Relaxed structures from a DFT study of interstitial Cr in Al7BN8 (Cm)

They can include metastable forms and reference structures, such as a clean host or a free molecule. Learned potentials proposed many of the starting structures, and made any amorphous part.

A periodic cell (Al42B6CrN48, charge -4, net moment 4 μB), relaxed in HSE06 with forces of up to 0.14 eV/Å left:
97
Lattice="9.7657 0 0.0055 4.8829 -9.1373 0.0027 -0.0177 0 -10.5579" pbc="T T T"
N 7.967 -9.075 -10.524
N 7.933 -3.127 -10.486
Al 9.815 -3.052 -10.534
Al 12.204 -4.614 -9.759
Al 7.388 -1.477 -9.762
N 5.467 -7.627 -9.653
N 10.348 -7.602 -9.664
Al 12.236 -7.582 -9.716
Al 7.35 -4.822 -9.685
N 5.419 -4.572 -9.699
N 10.324 -4.59 -9.659
N 5.467 -1.543 -9.671
N 10.356 -1.496 -9.702
Al 2.436 -1.443 -9.68
Al 7.378 -7.517 -9.575
N 8.065 -1.267 -8.068
Al 4.932 -7.596 -7.87
Al 9.776 -7.609 -7.88
N 12.777 -7.454 -7.886
N 2.884 -4.772 -7.936
Al 4.755 -4.691 -7.946
Al 9.892 -1.49 -7.887
Al 4.749 -1.393 -7.928
N 2.904 -1.308 -7.855
Al 9.974 -4.537 -7.801
Cr 6.784 -2.933 -7.757
N 7.886 -7.857 -7.727
Al 7.426 -6.026 -7.166
B 12.201 -6.131 -7.111
N 8.265 -4.277 -7.132
N 4.873 -3.043 -7.126
N 5.691 -9.105 -7.006
N 10.407 -9.131 -7.027
Al 12.264 -9.075 -7.029
N 5.535 -6.07 -7.026
N 10.574 -6.14 -7.041
Al 2.694 -3.054 -6.991
N 10.56 -2.97 -6.971
B 2.426 -0.002 -7.033
B 7.772 -3.359 -6.18
N 12.744 -6.116 -5.654
N 3.007 -0.074 -5.395
N 7.994 -6.164 -5.272
Al 4.847 -6.097 -5.291
Al 9.874 -6.127 -5.289
Al 4.925 -3.072 -5.283
Al 0.105 -0.022 -5.277
Al 4.904 -0.02 -5.295
N 7.994 -0.007 -5.266
Al 10.02 -3.091 -5.195
N 3.046 -3.121 -5.143
N 8.137 -3.089 -4.839
Al 7.371 -7.654 -4.426
N 10.409 -7.664 -4.389
N 5.495 -7.622 -4.405
N 5.532 -4.58 -4.401
N 5.502 -1.54 -4.378
Al 12.326 -7.523 -4.342
Al 2.584 -4.747 -4.276
Al 7.392 -4.744 -4.255
N 10.456 -4.653 -4.337
Al 2.51 -1.575 -4.319
Al 7.385 -1.461 -4.275
N 10.415 -1.512 -4.311
Al 4.858 -7.586 -2.652
Al 9.868 -7.63 -2.618
N 7.943 -7.528 -2.607
Al 4.84 -4.629 -2.636
Al 9.881 -4.605 -2.582
Al 4.937 -1.571 -2.587
Al 9.815 -1.494 -2.558
N 12.743 -7.968 -2.486
N 7.947 -4.778 -2.49
N 3.029 -1.591 -2.48
N 2.974 -4.229 -2.395
N 7.9 -1.446 -2.445
Al 12.335 -6.114 -1.934
N 5.72 -6.116 -1.792
B 7.375 -6.139 -1.797
N 5.528 -3.101 -1.753
N 5.665 -0.049 -1.751
N 5.526 -9.094 -1.742
Al 7.367 -9.077 -1.707
N 10.459 -6.125 -1.737
Al 7.366 -3.138 -1.696
B 2.452 -2.983 -1.692
N 10.533 -3.023 -1.721
B 7.357 -0.06 -1.727
N 7.867 -6.181 -0.351
N 12.739 -9.127 -0.192
Al 4.984 -6.117 -0.06
N 12.879 -6.109 -0.098
N 2.962 -2.991 -0.098
Al 4.876 -9.116 -0.024
Al 9.851 -9.131 -0.016
Al 9.742 -6.104 -0.032
Al 4.861 -3.059 -0.034

A periodic cell (Al42B6CrN48, charge +6), relaxed in HSE06 with forces of up to 0.22 eV/Å left:
97
Lattice="9.7657 0 0.0055 4.8829 -9.1373 0.0027 -0.0177 0 -10.5579" pbc="T T T"
N 8.006 -9.113 -10.551
Al 9.866 -9.088 -10.537
Al 4.957 -6.15 -10.544
Al 9.731 -6.09 -10.541
N 12.863 -6.121 -10.535
Al 9.728 -0.005 -10.54
N 8.115 -3.066 -10.312
Al 7.214 -4.664 -9.915
Al 2.597 -4.539 -9.833
Al 2.566 -1.532 -9.835
Al 7.247 -1.485 -9.783
N 5.458 -7.661 -9.59
Al 7.336 -7.676 -9.624
N 10.341 -7.562 -9.58
Al 12.216 -7.573 -9.605
N 5.427 -4.549 -9.642
N 10.36 -4.53 -9.591
N 5.433 -1.549 -9.63
N 10.367 -1.531 -9.61
Cr 8.785 -3.215 -8.414
N 8.057 -4.572 -7.981
N 2.968 -4.522 -7.992
N 2.93 -1.565 -7.984
Al 4.872 -4.565 -7.871
Al 4.826 -1.51 -7.881
Al 9.803 -7.692 -7.827
Al 4.924 -7.556 -7.833
Al 10.858 -4.803 -7.832
Al 1.025 -1.342 -7.849
N 7.9 -7.713 -7.714
N 12.789 -7.574 -7.7
N 7.808 -1.92 -7.705
N 10.323 -3.086 -7.136
N 5.515 -6.022 -6.995
Al 2.663 -3.049 -6.981
N 5.511 -0.08 -6.99
N 5.772 -8.956 -6.89
N 10.676 -6.313 -6.878
Al 7.333 -6.12 -6.919
N 5.595 -3.023 -6.936
Al 7.338 -0.045 -6.914
B 7.269 -8.703 -6.717
B 12.156 -6.596 -6.688
B 7.015 -2.783 -6.633
N 7.858 -9.057 -5.378
N 12.744 -6.192 -5.369
N 7.752 -3.017 -5.37
N 3.065 -3.051 -5.25
Al 9.694 -3.043 -5.304
Al 4.955 -9.116 -5.193
Al 9.758 -9.135 -5.232
Al 4.877 -6.101 -5.239
Al 9.839 -6.119 -5.189
N 7.977 -6.049 -5.238
N 7.973 -0.042 -5.222
Al 4.923 -3.052 -5.138
Al 2.449 -4.569 -4.366
N 10.334 -4.534 -4.41
N 10.341 -1.558 -4.407
Al 2.451 -1.531 -4.369
Al 12.23 -7.7 -4.266
N 5.478 -7.586 -4.318
N 10.359 -7.649 -4.309
Al 7.349 -7.537 -4.286
N 5.452 -4.601 -4.324
Al 7.312 -4.604 -4.302
N 5.455 -1.498 -4.315
Al 7.318 -1.465 -4.255
Al 9.832 -4.596 -2.607
N 3.027 -4.451 -2.553
N 3.023 -1.65 -2.556
Al 9.843 -1.495 -2.604
N 12.789 -7.782 -2.467
Al 4.942 -7.636 -2.543
Al 9.824 -7.598 -2.537
N 7.906 -7.462 -2.494
N 7.917 -4.695 -2.476
Al 4.942 -4.58 -2.546
Al 4.936 -1.518 -2.54
N 7.927 -1.392 -2.448
B 2.48 -3.047 -1.845
Al 7.406 -3.046 -1.751
N 10.6 -3.047 -1.838
Al 7.37 -9.127 -1.721
N 10.594 -9.129 -1.704
B 12.201 -9.109 -1.702
N 5.707 -6.105 -1.708
B 7.322 -6.149 -1.728
N 10.416 -6.072 -1.687
Al 12.249 -6.108 -1.714
N 5.584 -3.049 -1.692
N 0.653 -0.017 -1.693
N 2.974 -3.04 -0.288
N 12.735 -9.117 -0.076
N 7.862 -6.16 -0.142
Al 10.099 -3.028 -0.104
Al 4.864 -3.04 -0.034

A periodic cell (Al42B6CrN48, charge +6), relaxed in HSE06 with forces of up to 0.16 eV/Å left:
97
Lattice="9.7657 0 0.0055 4.8829 -9.1373 0.0027 -0.0177 0 -10.5579" pbc="T T T"
N 8.003 -9.114 -10.55
Al 9.862 -9.082 -10.535
Al 14.612 -9.136 -10.535
Al 4.945 -6.147 -10.542
Al 9.725 -6.084 -10.535
N 12.85 -6.112 -10.529
N 8.104 -3.065 -10.35
Al 7.198 -4.659 -9.942
Al 2.598 -4.525 -9.826
Al 2.554 -1.53 -9.836
Al 7.253 -1.484 -9.829
N 5.453 -7.655 -9.59
Al 7.331 -7.676 -9.623
N 10.335 -7.556 -9.575
Al 12.213 -7.568 -9.599
N 5.417 -4.543 -9.646
N 10.34 -4.508 -9.561
N 5.443 -1.543 -9.63
N 10.357 -1.533 -9.606
Cr 8.862 -3.315 -8.465
N 8.049 -4.629 -8.022
N 2.975 -4.517 -7.984
N 2.932 -1.567 -7.989
Al 4.877 -4.564 -7.871
Al 4.828 -1.511 -7.882
Al 9.795 -7.693 -7.822
Al 4.922 -7.557 -7.833
Al 10.888 -4.81 -7.802
Al 1.024 -1.35 -7.844
N 7.895 -7.717 -7.714
N 12.788 -7.582 -7.696
N 7.771 -1.913 -7.677
N 10.337 -3.089 -7.119
N 5.509 -6.023 -6.994
Al 2.656 -3.041 -6.972
N 5.498 -0.078 -6.987
N 5.769 -8.958 -6.891
N 10.679 -6.323 -6.869
Al 7.327 -6.123 -6.923
N 5.611 -3.023 -6.934
Al 7.323 -0.053 -6.92
B 7.265 -8.704 -6.717
B 12.158 -6.607 -6.681
B 7.027 -2.766 -6.619
N 7.855 -9.056 -5.376
N 12.746 -6.197 -5.365
N 7.762 -3.022 -5.364
Al 9.705 -3.043 -5.301
Al 4.955 -9.115 -5.193
Al 9.755 -9.134 -5.23
Al 4.879 -6.101 -5.238
N 7.978 -6.05 -5.243
Al 9.839 -6.122 -5.183
N 3.072 -3.05 -5.245
N 7.973 -0.045 -5.229
Al 4.927 -3.05 -5.134
Al 2.451 -4.569 -4.366
N 10.337 -4.538 -4.407
N 10.341 -1.555 -4.404
Al 2.45 -1.53 -4.368
N 10.358 -7.65 -4.303
Al 12.229 -7.705 -4.265
N 5.476 -7.585 -4.316
Al 7.347 -7.534 -4.287
N 5.454 -4.601 -4.325
Al 7.314 -4.606 -4.303
N 5.46 -1.496 -4.317
Al 7.323 -1.465 -4.253
Al 9.83 -4.596 -2.609
N 3.03 -4.45 -2.553
N 3.029 -1.646 -2.557
Al 9.843 -1.49 -2.607
N 12.789 -7.777 -2.466
Al 4.943 -7.636 -2.541
Al 9.823 -7.593 -2.531
N 7.905 -7.461 -2.493
N 7.917 -4.696 -2.483
Al 4.946 -4.576 -2.546
Al 4.943 -1.517 -2.542
N 7.928 -1.388 -2.448
B 2.484 -3.045 -1.849
N 10.605 -3.046 -1.845
Al 7.37 -9.127 -1.723
N 10.596 -9.125 -1.7
B 12.204 -9.098 -1.704
B 7.321 -6.154 -1.728
N 5.704 -6.103 -1.705
N 10.413 -6.065 -1.678
Al 12.245 -6.102 -1.711
N 5.588 -3.046 -1.692
Al 7.412 -3.048 -1.746
N 0.653 -0.016 -1.689
N 2.972 -3.034 -0.291
N 12.738 -9.1 -0.081
N 7.858 -6.163 -0.146
Al 10.088 -3.013 -0.124
Al 4.862 -3.034 -0.037

A periodic cell (Al42B6CrN48, charge +5, net moment 1 μB), relaxed in HSE06 with forces of up to 0.26 eV/Å left:
97
Lattice="9.7657 0 0.0055 4.8829 -9.1373 0.0027 -0.0177 0 -10.5579" pbc="T T T"
Al 4.979 -6.143 -10.55
N 3.066 -0.014 -10.537
N 8.104 -3.007 -10.355
Al 7.157 -1.429 -9.99
Al 2.625 -1.624 -9.848
Al 12.216 -7.577 -9.664
Al 2.49 -4.657 -9.686
Al 7.285 -4.594 -9.679
N 5.383 -1.57 -9.684
N 5.466 -7.685 -9.612
Al 7.334 -7.665 -9.626
N 10.328 -7.597 -9.627
N 5.44 -4.569 -9.634
N 10.337 -4.593 -9.621
N 10.332 -1.583 -9.561
Cr 8.887 -2.602 -8.531
N 7.984 -1.388 -8.08
N 3.011 -1.809 -8.033
Al 9.829 -7.687 -7.853
Al 4.913 -7.559 -7.863
Al 4.886 -4.633 -7.875
Al 4.902 -1.605 -7.882
N 12.781 -7.493 -7.805
N 2.966 -4.844 -7.816
Al 10.015 -4.739 -7.825
N 7.949 -4.298 -7.785
Al 1.219 -1.319 -7.805
N 7.924 -7.682 -7.716
N 10.304 -2.974 -7.138
N 10.598 -6.207 -6.967
B 12.238 -6.179 -6.978
N 5.555 -6.067 -6.996
Al 2.542 -3.27 -7.001
N 5.69 -3.13 -6.974
N 5.501 -0.096 -7.025
Al 12.199 -9.02 -6.95
N 5.827 -8.928 -6.899
Al 7.376 -6.049 -6.93
B 7.281 -8.602 -6.677
B 7.128 -3.401 -6.71
N 7.871 -9.042 -5.376
N 12.747 -6.123 -5.424
N 7.797 -3.094 -5.414
Al 4.874 -6.099 -5.26
N 3.075 -3.055 -5.296
Al 9.711 -3.043 -5.304
Al 4.886 -0.003 -5.266
N 7.985 -0.039 -5.283
Al 4.963 -9.115 -5.216
N 7.997 -6.068 -5.226
Al 9.875 -6.131 -5.226
Al 4.946 -3.063 -5.201
Al 12.253 -7.655 -4.362
Al 2.477 -4.569 -4.389
N 10.357 -4.54 -4.43
Al 2.469 -1.55 -4.389
N 10.353 -1.553 -4.422
N 5.454 -1.512 -4.361
Al 7.318 -1.499 -4.356
N 10.378 -7.658 -4.347
N 5.478 -7.589 -4.325
Al 7.351 -7.527 -4.272
N 5.479 -4.601 -4.341
Al 7.341 -4.633 -4.279
Al 4.935 -7.644 -2.555
Al 9.838 -7.612 -2.572
Al 4.955 -4.584 -2.568
Al 9.84 -4.616 -2.636
N 3.037 -4.459 -2.573
N 3.033 -1.671 -2.554
Al 4.952 -1.545 -2.575
Al 9.824 -1.514 -2.631
N 12.784 -7.767 -2.538
N 7.914 -7.473 -2.472
N 7.93 -4.715 -2.465
N 7.911 -1.418 -2.522
N 10.601 -3.065 -1.863
B 12.205 -9.085 -1.767
B 2.477 -3.101 -1.85
N 5.709 -6.113 -1.722
B 7.318 -6.129 -1.697
N 10.422 -6.089 -1.718
Al 12.259 -6.106 -1.729
N 5.584 -3.061 -1.7
Al 7.415 -3.065 -1.736
N 0.644 -0.042 -1.711
Al 2.479 -0.011 -1.73
N 5.698 -0.008 -1.737
N 2.934 -3.147 -0.26
N 12.738 -9.082 -0.2
N 7.841 -6.106 -0.084
Al 10.109 -3.111 -0.134
Al 9.827 -9.102 -0.012
Al 9.733 -6.114 -0.021
N 12.894 -6.122 -0.001
Al 4.839 -3.115 -0.047
Al 9.742 -0.012 -0.003

A periodic cell (Al42B6CrN48, charge +6), relaxed in HSE06 with forces of up to 0.14 eV/Å left:
97
Lattice="9.7657 0 0.0055 4.8829 -9.1373 0.0027 -0.0177 0 -10.5579" pbc="T T T"
Al 9.865 -9.096 -10.526
Al 4.949 -6.146 -10.535
Al 9.73 -6.084 -10.524
N 12.849 -6.116 -10.52
Al 9.709 -0.016 -10.521
N 8.092 -3.064 -10.344
Al 7.212 -4.655 -9.904
Al 2.6 -4.518 -9.826
Al 2.567 -1.526 -9.815
N 5.419 -4.549 -9.653
N 5.448 -7.663 -9.594
Al 7.33 -7.673 -9.622
N 10.337 -7.56 -9.58
Al 12.214 -7.585 -9.593
N 10.353 -4.518 -9.565
N 5.396 -1.545 -9.64
Al 7.243 -1.517 -9.637
N 10.383 -1.53 -9.626
Cr 8.892 -3.335 -8.436
N 8.039 -4.632 -8.012
N 2.994 -4.485 -7.998
N 2.913 -1.514 -7.953
Al 4.891 -4.546 -7.872
Al 4.829 -1.505 -7.879
Al 9.806 -7.7 -7.823
Al 4.919 -7.555 -7.831
Al 10.912 -4.811 -7.805
N 7.784 -1.849 -7.762
Al 0.968 -1.354 -7.848
N 7.9 -7.719 -7.723
N 12.789 -7.589 -7.69
N 10.354 -3.1 -7.109
N 5.51 -6.021 -6.998
Al 2.649 -3.02 -6.975
N 5.52 -0.077 -6.985
N 5.764 -8.957 -6.893
N 10.687 -6.327 -6.87
Al 7.33 -6.124 -6.932
N 5.603 -3.011 -6.946
Al 7.37 -0.113 -6.937
B 7.275 -8.741 -6.75
B 12.156 -6.635 -6.676
B 7.05 -2.722 -6.711
N 7.856 -9.06 -5.381
N 12.743 -6.204 -5.359
N 7.753 -3.008 -5.4
Al 4.877 -6.097 -5.251
Al 9.688 -3.038 -5.32
Al 4.949 -9.117 -5.2
Al 9.764 -9.136 -5.243
Al 9.839 -6.116 -5.192
N 7.976 -6.047 -5.246
N 3.078 -3.051 -5.245
Al 4.942 -3.051 -5.161
N 7.969 -0.043 -5.215
Al 2.448 -4.565 -4.376
N 10.331 -4.531 -4.412
N 10.341 -1.557 -4.41
Al 2.453 -1.531 -4.382
Al 12.23 -7.717 -4.273
N 5.472 -7.584 -4.318
N 10.354 -7.646 -4.298
Al 7.354 -7.534 -4.308
N 5.452 -4.603 -4.329
Al 7.317 -4.585 -4.323
N 5.451 -1.497 -4.316
Al 7.323 -1.479 -4.265
Al 4.95 -4.566 -2.555
Al 9.831 -4.588 -2.619
N 3.022 -4.451 -2.554
N 3.007 -1.643 -2.554
Al 9.835 -1.504 -2.623
Al 4.977 -7.609 -2.547
Al 9.823 -7.603 -2.533
N 7.892 -7.458 -2.501
N 7.908 -4.695 -2.474
Al 4.952 -1.519 -2.543
N 12.776 -7.799 -2.442
N 7.918 -1.396 -2.443
B 2.484 -3.035 -1.835
N 10.597 -3.047 -1.839
Al 7.374 -9.111 -1.715
N 10.586 -9.13 -1.7
B 12.213 -9.134 -1.655
N 5.698 -6.094 -1.705
B 7.337 -6.127 -1.722
N 10.411 -6.074 -1.689
Al 12.258 -6.084 -1.694
N 5.581 -3.048 -1.703
Al 7.417 -3.037 -1.682
N 0.625 -0.019 -1.701
N 2.974 -3.031 -0.297
N 7.856 -6.155 -0.155
Al 10.065 -3.017 -0.111
N 7.827 -0.013 -0.061
N 8.012 -9.106 0.002
Al 4.867 -3.033 -0.037

A periodic cell (Al42B6CrN48, net moment 4 μB), relaxed in HSE06 with forces of up to 0.22 eV/Å left:
97
Lattice="9.7657 0 0.0055 4.8829 -9.1373 0.0027 -0.0177 0 -10.5579" pbc="T T T"
Al 4.864 -9.119 -10.467
Al 4.97 -6.072 -10.513
Al 9.736 -6.093 -10.526
N 12.846 -6.064 -10.502
Al 4.852 -3.019 -10.535
N 7.968 -3.03 -10.519
Al 9.852 -3.04 -10.502
N 7.865 -9.118 -10.441
Al 4.837 0.001 -10.445
N 12.815 -9.078 -10.18
N 5.472 -7.583 -9.593
Al 7.324 -7.603 -9.588
N 10.335 -7.584 -9.593
Al 2.463 -4.562 -9.621
N 10.348 -4.587 -9.617
N 5.468 -4.52 -9.624
Al 7.349 -4.543 -9.618
Al 2.441 -1.496 -9.592
N 5.443 -1.534 -9.598
Al 7.334 -1.543 -9.551
N 10.351 -1.522 -9.595
Al 12.235 -7.503 -9.46
N 7.891 -7.739 -7.756
Al 4.933 -7.576 -7.824
Al 9.802 -7.614 -7.812
N 3.015 -4.665 -7.794
Al 4.929 -4.567 -7.845
Al 9.814 -4.556 -7.842
N 7.897 -4.449 -7.799
Al 4.929 -1.509 -7.819
Al 9.8 -1.539 -7.831
N 3.012 -1.378 -7.758
N 12.783 -7.406 -7.675
N 7.883 -1.696 -7.722
N 5.679 -9.129 -7.009
B 7.32 -9.128 -6.987
N 10.418 -9.129 -6.966
Al 12.257 -9.117 -6.97
N 5.525 -6.065 -6.967
Al 7.36 -6.081 -6.961
N 10.564 -6.074 -6.992
B 7.33 -3.074 -6.992
N 10.408 -3.05 -6.98
Al 2.479 -3.037 -6.97
N 5.684 -3.049 -6.995
B 12.21 -6.058 -6.946
N 7.843 -3.115 -5.46
N 7.867 -9.124 -5.4
N 12.706 -6.036 -5.417
Al 4.996 -9.129 -5.255
Al 9.758 -9.121 -5.251
Al 4.838 -6.087 -5.26
Al 9.747 -3.056 -5.272
N 3.124 -3.047 -5.252
N 12.872 -9.134 -5.214
N 8.008 -6.089 -5.245
Al 9.88 -6.075 -5.244
Al 4.984 -3.069 -5.25
Al 7.325 -1.579 -4.561
N 5.501 -7.59 -4.389
Al 7.349 -7.58 -4.386
Al 12.242 -7.572 -4.365
Al 7.356 -4.626 -4.351
Al 2.506 -1.538 -4.415
N 10.417 -1.546 -4.414
N 10.348 -7.619 -4.332
N 5.476 -4.599 -4.33
Al 2.476 -4.516 -4.344
N 10.355 -4.533 -4.319
N 5.473 -1.513 -4.336
N 8.198 -2.027 -2.85
N 12.962 -7.223 -2.715
Al 4.998 -7.552 -2.595
Al 9.672 -7.555 -2.594
Al 4.925 -4.551 -2.562
Al 10.138 -1.594 -2.609
Al 4.83 -1.538 -2.565
N 7.794 -7.45 -2.52
N 7.904 -4.812 -2.494
Al 9.815 -4.599 -2.548
N 3.028 -4.293 -2.497
N 2.905 -1.643 -2.526
B 7.75 -0.924 -2.298
Al 7.387 -9.104 -1.654
N 10.035 -9.111 -1.692
B 7.304 -6.103 -1.719
N 10.43 -6.118 -1.69
N 5.707 -6.049 -1.692
Al 12.278 -5.877 -1.694
N 10.608 -3.107 -1.674
B 2.446 -3.033 -1.699
N 5.535 -3.023 -1.712
N 0.589 -0.002 -1.704
Al 7.343 -3.269 -1.649
Cr 11.942 -8.491 -1.446
N 7.863 -6.086 -0.097
N 2.98 -3.017 -0.102

A periodic cell (Al42B6CrN48, charge +5, net moment 1 μB), relaxed in DD-RSH-CAM with forces of up to 0.14 eV/Å left:
97
Lattice="9.7657 0 0.0055 4.8829 -9.1373 0.0027 -0.0177 0 -10.5579" pbc="T T T"
Al 4.972 -6.135 -10.547
N 3.075 -0.007 -10.541
N 8.097 -3.013 -10.373
Al 7.163 -1.433 -10.005
Al 2.626 -1.613 -9.85
Al 12.213 -7.577 -9.66
Al 2.491 -4.658 -9.682
Al 7.279 -4.593 -9.678
N 5.39 -1.57 -9.684
N 5.464 -7.677 -9.618
Al 7.33 -7.664 -9.628
N 10.323 -7.591 -9.624
N 5.436 -4.564 -9.633
N 10.332 -4.571 -9.611
N 10.348 -1.568 -9.572
Cr 8.907 -2.64 -8.544
N 7.984 -1.357 -8.079
N 3.013 -1.816 -8.038
Al 4.919 -7.561 -7.866
Al 4.889 -4.64 -7.874
Al 4.906 -1.605 -7.884
Al 9.825 -7.689 -7.85
N 12.787 -7.494 -7.804
N 2.966 -4.841 -7.811
Al 10.018 -4.744 -7.813
N 7.932 -4.321 -7.772
Al 1.221 -1.325 -7.812
N 7.922 -7.684 -7.714
N 10.325 -2.985 -7.135
N 10.598 -6.21 -6.963
B 12.241 -6.179 -6.978
N 5.548 -6.073 -6.989
Al 2.553 -3.268 -6.993
N 5.694 -3.134 -6.972
N 5.498 -0.095 -7.022
Al 12.194 -9.013 -6.949
N 5.831 -8.936 -6.903
Al 7.368 -6.056 -6.928
B 7.28 -8.603 -6.676
B 7.127 -3.42 -6.704
N 7.87 -9.04 -5.376
N 12.745 -6.126 -5.422
N 7.798 -3.099 -5.415
Al 4.869 -6.097 -5.255
N 3.08 -3.055 -5.288
Al 9.714 -3.048 -5.307
Al 4.882 -0.002 -5.265
N 7.985 -0.033 -5.285
Al 4.965 -9.117 -5.218
N 7.994 -6.075 -5.225
Al 9.871 -6.132 -5.224
Al 4.948 -3.062 -5.199
Al 12.252 -7.656 -4.357
Al 2.476 -4.572 -4.389
N 10.357 -4.544 -4.428
N 10.35 -1.556 -4.424
Al 2.465 -1.55 -4.39
N 5.454 -1.511 -4.362
Al 7.317 -1.496 -4.364
N 10.377 -7.657 -4.346
N 5.478 -7.589 -4.329
Al 7.35 -7.53 -4.268
N 5.48 -4.6 -4.34
Al 7.341 -4.641 -4.283
Al 4.936 -7.645 -2.56
Al 9.837 -7.606 -2.572
Al 4.951 -4.585 -2.57
Al 9.837 -4.615 -2.637
N 3.034 -4.459 -2.572
N 3.036 -1.671 -2.557
Al 4.955 -1.541 -2.575
Al 9.829 -1.508 -2.633
N 12.784 -7.763 -2.534
N 7.913 -7.475 -2.469
N 7.926 -4.712 -2.472
N 7.915 -1.424 -2.53
N 10.601 -3.064 -1.866
B 12.206 -9.082 -1.768
B 2.477 -3.1 -1.847
N 5.704 -6.113 -1.72
B 7.314 -6.13 -1.698
N 10.417 -6.085 -1.712
Al 12.253 -6.104 -1.725
N 5.577 -3.062 -1.703
Al 7.406 -3.069 -1.746
N 0.647 -0.037 -1.712
Al 2.479 -0.012 -1.731
N 5.699 -0.001 -1.736
N 2.932 -3.142 -0.254
N 12.743 -9.079 -0.198
N 7.84 -6.105 -0.082
Al 10.109 -3.097 -0.142
Al 9.834 -9.1 -0.009
Al 9.73 -6.104 -0.015
N 12.887 -6.122 0.001
Al 4.839 -3.112 -0.049
Al 9.748 -0.011 -0.003

A periodic cell (Al42B6CrN48, charge +4, net moment 2 μB), relaxed in DD-RSH-CAM with forces of up to 0.16 eV/Å left:
97
Lattice="9.7657 0 0.0055 4.8829 -9.1373 0.0027 -0.0177 0 -10.5579" pbc="T T T"
Al 4.883 -9.092 -10.553
N 8.046 -9.101 -10.527
Al 9.913 -9.103 -10.532
Al 5.063 -6.074 -10.484
N 12.952 -6.023 -10.469
Al 4.881 -2.976 -10.546
N 8.025 -2.988 -10.536
Al 9.897 -2.995 -10.549
Al 2.431 -4.472 -9.872
Al 7.594 -4.584 -9.835
N 10.306 -4.593 -9.667
Al 7.378 -1.47 -9.711
N 10.419 -1.467 -9.664
Al 2.508 -1.448 -9.697
Al 7.37 -7.656 -9.625
N 5.482 -7.613 -9.571
N 10.393 -7.576 -9.583
Al 12.259 -7.533 -9.608
N 5.506 -1.514 -9.614
N 5.543 -4.442 -9.389
B 6.225 -3.969 -8.134
N 2.696 -4.289 -8.018
Al 10.609 -4.671 -7.86
N 7.592 -4.473 -7.94
Al 4.862 -1.485 -7.891
N 8.075 -1.435 -7.887
Al 9.979 -1.388 -7.915
N 7.898 -7.711 -7.772
Al 9.798 -7.678 -7.835
Al 4.946 -7.632 -7.803
Al 4.368 -4.8 -7.761
N 2.959 -1.272 -7.796
N 12.781 -7.475 -7.69
N 5.484 -3.183 -7.164
B 7.347 -9.069 -6.963
N 5.417 -6.072 -6.971
N 10.133 -3.058 -6.958
N 5.534 -0.058 -6.981
N 5.733 -9.093 -6.948
Al 12.241 -9.135 -6.914
Al 7.282 -6.154 -6.95
N 10.639 -6.246 -6.892
Cr 8.085 -2.994 -6.943
Al 2.439 -2.814 -6.945
B 12.104 -6.551 -6.685
N 7.886 -9.118 -5.393
N 12.744 -6.17 -5.366
N 7.986 -6.061 -5.268
N 3.096 -3.054 -5.272
Al 4.995 -3.076 -5.254
Al 4.888 -0.018 -5.25
Al 5.025 -9.133 -5.198
Al 4.888 -6.13 -5.205
Al 9.854 -6.121 -5.177
N 8.021 -0.018 -5.214
Al 9.894 -3.052 -5.056
N 7.997 -3.034 -5.13
N 5.506 -1.543 -4.363
N 10.381 -7.667 -4.32
Al 12.255 -7.703 -4.255
N 5.519 -7.591 -4.312
Al 7.395 -7.584 -4.34
Al 2.513 -4.564 -4.332
N 5.489 -4.596 -4.346
Al 7.368 -4.644 -4.259
N 10.424 -4.603 -4.3
Al 2.544 -1.519 -4.329
N 10.446 -1.512 -4.299
Al 7.376 -1.446 -4.249
Al 4.986 -1.534 -2.554
N 12.842 -7.736 -2.464
Al 4.994 -7.608 -2.532
Al 9.861 -7.604 -2.544
N 7.942 -7.457 -2.514
N 7.955 -4.705 -2.467
Al 9.885 -4.592 -2.517
Al 4.971 -4.543 -2.543
N 3.07 -4.431 -2.515
N 3.078 -1.629 -2.52
Al 9.878 -1.472 -2.528
N 7.952 -1.351 -2.46
B 2.496 -2.986 -1.753
N 5.588 -9.106 -1.679
Al 7.421 -9.11 -1.693
N 10.626 -9.133 -1.716
B 12.252 -9.104 -1.682
N 5.739 -6.059 -1.679
B 7.374 -6.108 -1.72
N 10.484 -6.104 -1.68
Al 12.32 -6.087 -1.678
N 5.583 -3.048 -1.674
Al 7.415 -3.018 -1.708
N 10.623 -3.027 -1.729
N 3.023 -2.969 -0.202
N 12.772 -9.068 -0.097
N 7.892 -6.145 -0.15
Al 9.795 -6.138 -0.001
